Calculated properties

At the harmonic transition-state theory on RPBE//rev-vdW-DF2 level, (CH3)3CNH2* → CH3C(CH2)(CH3)NH2* + H* on Mo(110) precovered with 1.7 C6H6/nm² (supercell area of 1.75 nm²) (remark: any barrier to entering the layer is left out; may be too fast, as any rise to the separated fragments isn't counted) shows a log10 of the reactive sticking coefficient at 300 °C, neglecting site blocking by the layer of -12.6.
According to harmonic transition-state theory on rev-vdW-DF2, RuO4* → RuO3* + O* on Ru(0001) precovered with 5.9 CH3/nm² (supercell area of 1.02 nm²) (remark: this method missed its lab check on clean surfaces' barriers; any barrier to entering the layer is left out; may be too fast, as any rise to the separated fragments isn't counted) has a log10 of the reactive sticking coefficient at 300 °C, neglecting site blocking by the layer of 0.0.
At the harmonic transition-state theory on optB88-vdW//rev-vdW-DF2 level, Rh(CH2CHCH2)(CO)2* → Rh(CH2CHCH)(CO)2* + H* on Rh(211) precovered with 1.9 CH2CHCH2/nm² (supercell area of 1.07 nm²) (remark: the same calculation in rev-vdW-DF2 missed its lab check on clean surfaces' barriers; may be too fast, as any rise to the separated fragments isn't counted) shows a log10 of the reactive sticking coefficient at 300 °C, neglecting site blocking by the layer of 0.0.
According to harmonic transition-state theory on optB88-vdW//rev-vdW-DF2, the reaction Ir(C2H4)2(Cp)* → Ir(cyclo[CCHCHCHCH])(C2H4)2* + H* on Ir(111) precovered with 1.2 (Cp) per nm² (supercell area of 1.61 nm²) (remark: the same calculation in rev-vdW-DF2 missed its lab check on clean surfaces' barriers; any barrier to entering the layer is left out; may be too fast, as any rise to the separated fragments isn't counted) has a log10 of the reactive sticking coefficient at 300 °C, neglecting site blocking by the layer of 0.0.